- SbVSe4 [P2/m], sheet, 2 layers: PBE+D3(BJ) (remark: doubtful: the cells may differ in a second way, such as a distortion that only some of them made, so their differences needn't come from the stated change) net magnetization 0.06 μB per atom
- beta-copper(I) chloride: PBEsol a-axis lattice constant 3.732 Å, cell length c 6.207 Å, density 4.390 g cm⁻³, average nearest-neighbour interatomic distance 2.284 Å, shortest interatomic distance d_min 2.284 Å [measured: a = 3.91, c = 6.42 Å (wurtzite, 298 K); CuCl (nantokite, F-43m): density 4.138 g/cm³ (calculated from X-ray cell)]
- A15 V3Ir, neutral vanadium-on-Ir antisite defect, 32-atom cell: r2SCAN average nearest-neighbor outward relaxation at the defect site -0.016 Å, largest atomic shift in the host crystal 0.023 Å
- BaMg4Si3 [P4/mmm], Ge substituting for Si (9-fold site), 16.7% Ge: PBEsol a-axis lattice constant 4.581 Å, cell length c 8.569 Å, avg. dopant–NN distance 2.478 Å, relative change in volume per atom 0.552 %
- WGeSi, (110) film, about 9 Å thick: PBE DOS within ~0.2 eV of E_F 0.617 states/eV per atom
- willemite-II silicon nitride, neutral Si monovacancy, 28-atom cell: LDA total magnetization of the cell 4 μ_B, maximum site-projected spin moment 0.409 μ_B
- orthorhombic C2 Hf1 N2 Zr3 [#65]: PBEsol (remark: doubtful: it includes the strain energy of another functional's geometry) HfZr3N4–HfZr3C4 mixing energy (Cmmm endmembers as reference) -43.30 meV per atom
- orthorhombic Al9 Nb2 Ta1(001) surface [#71], 5.7 Å film: WC work function 4.15 eV